Relaxed structures from a DFT study of these cases:
- the etch step (*Ge)2GeF2 + F(g) → (*Ge)GeF3 + *Ge• (F• breaking the Ge-Ge back bond; once the site has reacted with 1 F2) on Ge(111), with one F on each top Ge atom
- the etch step F(g) → F (on the site's own Ge), with none of the surface's bonds parted (the first reaction of F• near the Ge-Ge back bond of (*Ge)2GeF2; once the site has reacted with 1 F2) on Ge(111), with one F on each top Ge atom

They can include metastable forms and reference structures, such as a clean host or a free molecule. Learned potentials proposed many of the starting structures, and made any amorphous part.

A slab (F12Ge54H9), relaxed in r2SCAN+rVV10 with the first 27 atoms held:
75
Lattice="11.9997 0 0 -5.9999 10.3921 0 0 0 25" pbc="T T F"
H 0 0 6
H 4 0 6
H 8 0 6
H -2 3.464 6
H 2 3.464 6
H 6 3.464 6
H -4 6.928 6
H 0 6.928 6
H 4 6.928 6
Ge 0 0 7.541
Ge 4 0 7.541
Ge 8 0 7.541
Ge -2 3.464 7.541
Ge 2 3.464 7.541
Ge 6 3.464 7.541
Ge -4 6.928 7.541
Ge 0 6.928 7.541
Ge 4 6.928 7.541
Ge 0 2.309 8.358
Ge 4 2.309 8.358
Ge 8 2.309 8.358
Ge -2 5.773 8.358
Ge 2 5.773 8.358
Ge 6 5.773 8.358
Ge -4 9.237 8.358
Ge 0 9.237 8.358
Ge 4 9.237 8.358
Ge 4.007 2.187 10.727
Ge -0.001 2.332 10.794
Ge 8.007 2.341 10.793
Ge -1.99 5.79 10.8
Ge 2.033 5.774 10.809
Ge 5.986 5.787 10.806
Ge -4.028 9.207 10.803
Ge 0.053 9.212 10.807
Ge 4.008 9.26 10.806
Ge 4.009 4.466 11.455
Ge 1.974 1.134 11.598
Ge 6.025 1.142 11.602
Ge 9.996 1.189 11.634
Ge 0.017 4.645 11.64
Ge 7.992 4.656 11.637
Ge -1.993 8.111 11.619
Ge 2.053 8.084 11.718
Ge 5.954 8.096 11.732
F 3.867 6.145 13.7
Ge 3.998 4.335 13.86
Ge 2.002 1.223 14.026
Ge 5.982 1.297 14.03
Ge 9.993 1.311 14.079
Ge 0.034 4.753 14.095
Ge 8.016 4.796 14.086
Ge -1.977 8.151 14.052
Ge 5.875 8.217 14.2
Ge 2.08 8.258 14.189
Ge 4.002 0.082 14.78
Ge -0.014 0.154 14.826
Ge 7.961 0.183 14.817
Ge -1.994 3.628 14.828
Ge 6.055 3.586 14.847
Ge -4.058 7.121 14.846
Ge 1.962 3.505 14.856
Ge 0.049 7.069 14.862
Ge 3.897 7.268 15.652
F 5.189 6.1 16.017
F 2.68 6.046 16.082
F 4.009 0.074 16.512
F 7.91 0.271 16.546
F 0.069 0.266 16.551
F 2.027 3.32 16.567
F 6.011 3.42 16.562
F -1.992 3.577 16.558
F -0.112 7.038 16.582
F -3.887 7.055 16.566
F 3.951 8.323 17.012

A slab (F12Ge54H9, net moment 1 μB), relaxed in r2SCAN+rVV10 with the first 27 atoms held:
75
Lattice="11.9997 0 0 -5.9999 10.3921 0 0 0 25" pbc="T T F"
H 0 0 6
H 4 0 6
H 8 0 6
H -2 3.464 6
H 2 3.464 6
H 6 3.464 6
H -4 6.928 6
H 0 6.928 6
H 4 6.928 6
Ge 0 0 7.541
Ge 4 0 7.541
Ge 8 0 7.541
Ge -2 3.464 7.541
Ge 2 3.464 7.541
Ge 6 3.464 7.541
Ge -4 6.928 7.541
Ge 0 6.928 7.541
Ge 4 6.928 7.541
Ge 0 2.309 8.358
Ge 4 2.309 8.358
Ge 8 2.309 8.358
Ge -2 5.773 8.358
Ge 2 5.773 8.358
Ge 6 5.773 8.358
Ge -4 9.237 8.358
Ge 0 9.237 8.358
Ge 4 9.237 8.358
Ge 3.993 2.242 10.756
Ge -0.006 2.326 10.79
Ge 7.997 2.326 10.791
Ge -1.999 5.784 10.798
Ge 2.016 5.766 10.815
Ge 5.99 5.774 10.793
Ge -3.997 9.226 10.777
Ge 0.06 9.207 10.833
Ge 4.022 9.246 10.803
Ge 4.007 4.529 11.531
Ge 1.977 1.136 11.588
Ge 6.007 1.147 11.596
Ge 9.997 1.174 11.606
Ge 0.003 4.633 11.63
Ge 7.994 4.634 11.617
Ge -1.991 8.099 11.606
Ge 6.01 8.084 11.623
Ge 2.086 8.057 11.736
Ge 1.932 1.202 14.02
Ge 5.907 1.274 14.031
Ge 9.964 1.25 14.047
Ge 3.955 4.455 13.954
Ge -2.1 8.157 14.044
Ge -0.023 4.722 14.084
Ge 7.992 4.711 14.068
F 3.938 6.257 14.064
Ge 5.902 8.145 14.054
Ge 1.915 8.256 14.247
Ge 3.934 0.074 14.791
Ge 11.932 0.051 14.799
Ge 7.912 0.211 14.815
Ge 1.915 3.483 14.847
Ge -2.015 3.551 14.819
Ge 6.01 3.559 14.838
Ge -0.109 7.038 14.823
Ge 7.895 7.019 14.818
Ge 3.101 7.384 16.217
F 2.737 5.698 16.398
F 4.823 7.407 16.419
F 3.97 0.057 16.523
F 11.954 0.072 16.531
F 7.956 0.313 16.546
F -4.002 6.989 16.546
F 1.91 3.195 16.55
F -2.014 3.511 16.551
F 5.99 3.512 16.567
F -0.097 6.989 16.561
F 2.549 8.094 17.661

A slab (F12Ge54H9), relaxed in r2SCAN+rVV10 with the first 27 atoms held:
75
Lattice="11.9997 0 0 -5.9999 10.3921 0 0 0 25" pbc="T T F"
H 0 0 6
H 4 0 6
H 8 0 6
H -2 3.464 6
H 2 3.464 6
H 6 3.464 6
H -4 6.928 6
H 0 6.928 6
H 4 6.928 6
Ge 0 0 7.541
Ge 4 0 7.541
Ge 8 0 7.541
Ge -2 3.464 7.541
Ge 2 3.464 7.541
Ge 6 3.464 7.541
Ge -4 6.928 7.541
Ge 0 6.928 7.541
Ge 4 6.928 7.541
Ge 0 2.309 8.358
Ge 4 2.309 8.358
Ge 8 2.309 8.358
Ge -2 5.773 8.358
Ge 2 5.773 8.358
Ge 6 5.773 8.358
Ge -4 9.237 8.358
Ge 0 9.237 8.358
Ge 4 9.237 8.358
Ge 3.995 2.189 10.727
Ge -0.002 2.329 10.794
Ge 8.011 2.332 10.794
Ge -1.985 5.806 10.789
Ge 2.037 5.761 10.805
Ge 5.984 5.77 10.81
Ge -4.03 9.207 10.809
Ge 0.05 9.21 10.8
Ge 4.015 9.244 10.819
Ge 4.016 4.461 11.471
Ge 1.975 1.138 11.602
Ge 6.015 1.142 11.586
Ge 9.997 1.176 11.639
Ge 0.009 4.646 11.622
Ge 8.009 4.658 11.624
Ge -1.996 8.114 11.637
Ge 2.035 8.076 11.702
Ge 5.975 8.073 11.735
F 3.991 6.268 13.539
Ge 4.026 4.473 13.885
Ge 2.013 1.296 14.036
Ge 5.921 1.308 14.001
Ge 9.969 1.231 14.087
Ge 8.082 4.729 14.07
Ge 0.013 4.75 14.069
Ge -2.156 8.094 14.067
Ge 1.909 8.255 14.159
Ge 5.988 8.263 14.221
Ge 3.953 0.049 14.787
Ge 0.031 0.197 14.844
Ge 7.875 0.19 14.811
Ge -1.96 3.547 14.821
Ge 1.991 3.593 14.829
Ge -0.108 7.064 14.841
Ge 6.055 3.602 14.859
Ge 7.693 6.881 15.255
Ge 3.918 7.658 15.391
F 3.725 6.048 16.047
F 6.501 6.041 16.278
F 4.011 0.1 16.514
F 7.81 0.278 16.538
F 0.114 0.311 16.57
F 5.956 3.331 16.556
F -1.973 3.547 16.553
F 2.04 3.531 16.553
F -0.059 6.98 16.57
F -3.338 7.424 16.592
F 3.929 8.622 16.827

A slab (F12Ge54H9, net moment 1 μB), relaxed in r2SCAN+rVV10 with the first 27 atoms held:
75
Lattice="11.9997 0 0 -5.9999 10.3921 0 0 0 25" pbc="T T F"
H 0 0 6
H 4 0 6
H 8 0 6
H -2 3.464 6
H 2 3.464 6
H 6 3.464 6
H -4 6.928 6
H 0 6.928 6
H 4 6.928 6
Ge 0 0 7.541
Ge 4 0 7.541
Ge 8 0 7.541
Ge -2 3.464 7.541
Ge 2 3.464 7.541
Ge 6 3.464 7.541
Ge -4 6.928 7.541
Ge 0 6.928 7.541
Ge 4 6.928 7.541
Ge 0 2.309 8.358
Ge 4 2.309 8.358
Ge 8 2.309 8.358
Ge -2 5.773 8.358
Ge 2 5.773 8.358
Ge 6 5.773 8.358
Ge -4 9.237 8.358
Ge 0 9.237 8.358
Ge 4 9.237 8.358
Ge 3.993 2.241 10.756
Ge -0.006 2.326 10.79
Ge 7.997 2.325 10.791
Ge -1.999 5.783 10.798
Ge 2.016 5.766 10.815
Ge 5.99 5.774 10.794
Ge -3.997 9.226 10.776
Ge 0.06 9.206 10.833
Ge 4.022 9.246 10.803
Ge 4.006 4.529 11.531
Ge 1.977 1.136 11.588
Ge 6.007 1.147 11.596
Ge 9.997 1.173 11.606
Ge 0.003 4.633 11.63
Ge 7.994 4.634 11.617
Ge -1.991 8.098 11.606
Ge 6.01 8.084 11.624
Ge 2.086 8.057 11.736
Ge 1.932 1.202 14.02
Ge 5.907 1.274 14.031
Ge 9.964 1.25 14.047
Ge 3.955 4.455 13.954
Ge -2.101 8.157 14.044
Ge -0.024 4.721 14.083
Ge 7.992 4.711 14.068
F 3.938 6.258 14.065
Ge 5.902 8.145 14.054
Ge 1.914 8.255 14.246
Ge 3.934 0.074 14.791
Ge 11.933 0.051 14.8
Ge 7.912 0.21 14.815
Ge 1.915 3.483 14.847
Ge -2.015 3.551 14.819
Ge 6.01 3.559 14.838
Ge -0.11 7.038 14.823
Ge 7.894 7.019 14.818
Ge 3.1 7.384 16.218
F 2.738 5.697 16.398
F 4.822 7.411 16.419
F 3.969 0.057 16.523
F 11.955 0.073 16.531
F 7.956 0.311 16.546
F -4.003 6.988 16.547
F 1.909 3.195 16.55
F -2.014 3.51 16.551
F 5.99 3.512 16.567
F -0.097 6.988 16.561
F 2.546 8.093 17.662

A slab (F12Ge54H9, net moment 1 μB), relaxed in r2SCAN+rVV10 with the first 27 atoms held:
75
Lattice="11.9997 0 0 -5.9999 10.3921 0 0 0 25" pbc="T T F"
H 0 0 6
H 4 0 6
H 8 0 6
H -2 3.464 6
H 2 3.464 6
H 6 3.464 6
H -4 6.928 6
H 0 6.928 6
H 4 6.928 6
Ge 0 0 7.541
Ge 4 0 7.541
Ge 8 0 7.541
Ge -2 3.464 7.541
Ge 2 3.464 7.541
Ge 6 3.464 7.541
Ge -4 6.928 7.541
Ge 0 6.928 7.541
Ge 4 6.928 7.541
Ge 0 2.309 8.358
Ge 4 2.309 8.358
Ge 8 2.309 8.358
Ge -2 5.773 8.358
Ge 2 5.773 8.358
Ge 6 5.773 8.358
Ge -4 9.237 8.358
Ge 0 9.237 8.358
Ge 4 9.237 8.358
Ge 4.014 2.238 10.755
Ge 0.01 2.32 10.791
Ge 8.013 2.32 10.79
Ge -1.992 5.778 10.798
Ge 2.019 5.773 10.794
Ge 5.991 5.76 10.814
Ge -4.051 9.199 10.833
Ge 0.005 9.222 10.776
Ge 3.985 9.242 10.803
Ge 4.004 4.525 11.533
Ge 2.003 1.139 11.595
Ge 6.032 1.133 11.587
Ge 10.014 1.168 11.609
Ge 0.019 4.63 11.615
Ge 8.008 4.627 11.629
Ge -1.997 8.093 11.607
Ge 1.999 8.084 11.623
Ge 5.924 8.051 11.737
Ge 6.079 1.209 14.019
Ge 2.107 1.259 14.03
Ge 4.061 4.452 13.956
Ge -1.875 8.149 14.045
Ge 10.048 1.242 14.05
Ge 0.03 4.705 14.065
Ge 8.047 4.716 14.081
F 4.05 6.254 14.072
Ge 2.117 8.147 14.053
Ge 6.104 8.243 14.245
Ge 4.087 0.068 14.788
Ge 8.072 0.052 14.797
Ge 0.1 0.199 14.815
Ge -1.96 3.545 14.815
Ge 2.009 3.545 14.834
Ge 6.104 3.489 14.843
Ge -3.867 7.031 14.82
Ge 0.131 7.011 14.818
Ge 4.916 7.38 16.219
F 5.245 5.687 16.401
F 3.198 7.45 16.434
F 4.055 0.05 16.52
F 8.05 0.077 16.529
F 0.067 0.305 16.547
F 6.121 3.197 16.546
F -1.957 3.507 16.547
F 0.033 6.975 16.547
F 2.035 3.502 16.564
F -3.877 6.969 16.558
F 5.503 8.081 17.654
